DFT results

At the DFT-PBE level, the (100) surface of NbAs2 (space group C2/m) (4.1 Å film) shows a work function of 4.97 eV.

According to DFT-r2SCAN, O_i× in ordered HfGe0.5Si0.5Te (space group P-4m2, #115) (24 atoms per supercell) (remark: doubtful: it relaxed to a cell whose proportions differ from the given one's by over 8%) has a density of states within about 0.4 eV of the Fermi level of 0.206 states/eV per atom.

According to PBE+D3(BJ), the ordered InP0.5As0.5 (110) surface (space group I-42d, #122) (thickness t = 6.3 Å) has a computed smallest direct gap of 0.851 eV.

According to DFT-PBEsol, F substituting for C in α-Ta2C (space group P-3m1) (1 in 9) has a lattice constant a of 3.102 Å, a lattice constant c of 4.940 Å, a mean distance from the doped site to its 6 nearest neighbours of 2.317 Å and a change in volume per atom of 0.722 %.

At the DFT-PBEsol level, the Co2 Rh1 (10-10) surface (space group P-3m1, #164) (thickness t = 6.7 Å) shows a surface energy of 2.46 J/m2.

At the DFT-PBEsol level, ordered TiSi0.5Ge0.5 (space group Pmmm, #47) (remark: doubtful: it includes the strain energy of another functional's geometry) shows a formation energy of -0.56 eV/atom.

According to DFT (LDA), the (101) surface of Zr2Si (space group I4/mcm) (4.1 Å film) (remark: doubtful: it includes the strain energy of another functional's geometry) has a surface energy of 2.22 J/m2.

At the DFT-PBE level, the As2 Ba1 Ga2 (010) surface (space group P21/c, #14) (thickness t = 15.2 Å) shows a mean distance to the nearest neighbour of 2.646 Å, a distance between the film's outermost nuclei of 13.68 Å and a shortest distance between two atoms of 2.321 Å.